First-principles data

Formula, Symmetry, Case, Functional, Remark, Result
reactant complex of the gas-phase ligand exchange SiH(N(CH3)2)3 + AlCl3 → SiCl(N(CH3)2)3 + AlHCl2, -, singlet, PW6B95-D3(BJ)//ωB97X-D3(BJ), not checked against measurements, ΔH(298 K) relative to separated reactants -151.3 kJ mol⁻¹
moly disilicide (MoSi2), I4/mmm, "Sc_{Si}, rich limits set by the pure elements or spontaneous vacancies, ignoring other compounds", PBEsol on r2SCAN geometries, not checked against measurements; may not be converged with the cell's size, "defect formation energy of dissolved Sc, Mo-rich chemical potentials, bulk Sc reference 0.42 eV; defect formation energy of dissolved Sc, Si-rich chemical potentials, bulk Sc reference 1.32 eV"
polar orthorhombic (Pca21) HfO2 with In on 6.25% of the cation sites and compensating vacancies on 1.56% of the O sites, -, "(001) film at -2% biaxial strain, one quasi-random Hf30In2O63 cell, uniform polarization reversal through the tetragonal structure", r2SCAN+rVV10, not checked against measurements, polarisation switching barrier 64.3 meV per formula unit; energy difference between the reversed and initial states at fixed dopant positions -3.8 meV per formula unit; P_s along c (ΔP/2) 55.7 μC/cm²
intermediate in the aqueous cleavage of the Ge-O bond of Ge(OH)3-OSiH3 (a cluster model of SiGe's oxide) by F⁻, -, "2 further explicit waters, etchant at 1 mol/L, associative path; at this point: adduct", B3LYP-D4/C-PCM, -, length of the Ge–O bond to the leaving group 1.867 Å; new Ge–F bond length 1.897 Å; ∠(new ligand–central atom–leaving group) 179 °
wurtzite gallium mononitride, P6_3mc, "nearest-neighbor As_{N}–Mn_{Ga} pair, charge +2, spin 1, about C3v symmetry, nucleus: As with 1 Mn at 2.23 Å and 3 Ga at 2.32 Å, part of the defect, 2.23 Å from the atom with the most spin", PBEsol on HSE06 geometries, -, arsenic-75 quadrupolar coupling constant C_Q 105 MHz; local spin population from Voronoi analysis -0.022 electrons
"fluorinated α-Al2O3(0001), with 10.2 F per nm²", -, "ligand transfer F* + Zn(C2H5)2 → C2H5* + ZnF(C2H5), which hands C2H5 to a top Al atom (originally bonded to 2 O and 2 F), 1.37 nm² cell", r2SCAN+rVV10, not checked against measurements; the starting site has a lower form, energy of the most strongly bound state found relative to the separated reactants -1.55 eV; ΔE (most strongly bound state found → separated products) 1.99 eV
aqueous cleavage of the Si-N bond of Si(NHSiH3)2(OH)-NHSiH3 (a cluster model of silicon nitride) by H2O2 with its O-O bond intact, -, "3 further explicit waters, etchant at 1 mol/L, associative path", r2SCAN-D4/SMD//B3LYP-D4, this method missed its lab check, "ΔG of the reactant complex vs. separated reactants (25 °C) 14.8 kJ mol⁻¹; G_rel of the 1st TS (forming Si–O bond, 25 °C, zero at separated reactants) 83.0 kJ mol⁻¹; relative Gibbs energy of the intermediate adduct (25 °C, separated reactants taken as zero) 32.5 kJ mol⁻¹; free energy of the second transition state (Si–N bond breaking) relative to the isolated reactants at 25 °C 35.4 kJ mol⁻¹; relative Gibbs energy of the post-reaction complex (25 °C, separated reactants as zero) -7.7 kJ mol⁻¹"
a-In–Ga–Zn–O with cation ratio In:Ga:Zn = 1:3:2, -, "Ga atom (neighbours O at 1.86, 1.87 and 1.89 Å; H at 1.53 Å; nearest metal Zn at 2.86 Å; 1.53 Å from the defect) at an O vacancy holding one H (charge -1; as H on metal; the missing O was bonded to 2 Ga and 1 Zn; nearest metals Ga at 1.6 Å, Zn at 1.7 Å, Ga at 1.9 Å, Ga at 2.9 Å and Zn at 3.4 Å)", r2SCAN, "not checked against measurements; a learned potential made the glass; it may ionize in a larger cell; metals trap two of the electrons, and in HSE06 such forms are almost never as stable as charge +1; without the cell's charged background, about 0.2 eV higher per unit of positive charge; with the core hole its sign may differ", initial-state Ga 1s core-level binding energy shift relative to the Ga average in the defect-free film -0.07 eV; initial-state Ga 1s core-level binding energy shift relative to the same atom in the defect-free structure -0.27 eV
Mn at the Σ11 (332)[1-10] symmetric tilt grain boundary in bcc Mo, -, "most stable site, one solute atom per 0.93 nm²", r2SCAN, -, shortest Mn–Mo interatomic distance involving the solute 2.50 Å; Bader charge of solute Mn -0.03 e; Hirshfeld magnetic moment of the Mn solute 2.74 Bohr magnetons; site volume of the Mn solute from Voronoi tessellation 15.1 Å3
amorphous InGaO_x (In/Ga = 2/1), -, "108 O atoms, defect-free, quenched sample 6", LAK on r2SCAN geometries, such values missed their lab check; a learned potential made the glass, mean absolute ¹⁷O NQCC (C_Q) over all O nuclei 3.53 MHz; mean absolute ¹⁷O quadrupolar coupling constant C_Q over the 58 sites coordinated by 3 metal atoms 4.50 MHz; mean absolute ¹⁷O quadrupolar coupling constant C_Q over the 50 sites coordinated by 4 metal atoms 2.41 MHz
"ZnS (wurtzite), Mg content 16.7% of cation sites", -, "stress-free, one quasi-random Zn40Mg8S48 cell", r2SCAN+rVV10, not checked against measurements, thickness coupling coefficient kt² 0.8 %
"HfO2(-111) (monoclinic, clean surface)", -, "Al atom (bonded to 3 C, and to O of the surface) of intact adsorbed AlMe3, coverage 0.76 per nm²", r2SCAN on r2SCAN+rVV10 geometries, -, Bader atomic charge q(Al) in the electronic ground state 2.34 e; Bader charge of Al with the core hole (hole charge included) 2.48 e; gain in QTAIM electron population of the adsorbate due to the core hole (exaggerates the charge transfer) 0.21
amorphous In-Zn oxide (In:Zn = 1:2), -, "O atom (bonded to 3 In and 1 Zn; 3.25 Å from the defect) at interstitial H (charge +1; as a hydroxyl; nearest metals Zn at 2.4 Å, Zn at 2.4 Å, Zn at 2.5 Å, Zn at 2.6 Å and In at 2.8 Å)", LAK on r2SCAN geometries, such values missed their lab check; a learned potential made the glass, oxygen-17 quadrupolar coupling C_Q -2.09 MHz
Al7BN8, Cm, "Pd_{B}, an ordered alloy", DD-RSH-CAM, -, ZPL energy for hole capture by the -2 charge state 3.35 eV; lattice relaxation energy for hole capture by the -2 charge state 0.72 eV; average phonon energy ⟨ħω⟩ for hole trapping at a defect of charge -2 72 meV; lower-bound estimate of the Huang–Rhys parameter S for hole trapping in charge state -2 10.0; crossing-point barrier for nonradiative multiphonon hole capture by the center in charge state -2 2.37 eV; emission maximum assuming radiative hole capture by a center of charge -2 2.62 eV
single Al adatom on bare rutile TiO2(110), -, -, r2SCAN+rVV10, "the adatom is metastable, as it's lower once it enters or rearranges the surface; may depend on the cell and k-mesh; depends on the slab's thickness", "nearest O neighbor distance at the minimum-energy binding site 1.80 Å; perpendicular height over the clean surface's highest atom, in the most favorable site 0.71 Å; Bader charge at the lowest-energy site 1.79 e; absolute value of the Hirshfeld-projected spin moment on the adatom, most stable site 0.76 Bohr magnetons"
amorphous InZnO_x (In/Zn = 2/1), -, "Zn atom (neighbours O at 1.83, 1.84 and 1.93 Å; nearest metal Zn at 3.13 Å; 2.41 Å from the defect) at an O vacancy (charge +2; the missing O was bonded to 1 In and 3 Zn; nearest metals Zn at 1.9 Å, Zn at 2.3 Å, Zn at 2.4 Å, In at 2.5 Å and In at 3.3 Å)", r2SCAN, such values missed their lab check; a learned potential made the glass, QCC C_Q for Zn-67 60.0 MHz; electric field gradient asymmetry parameter 0.38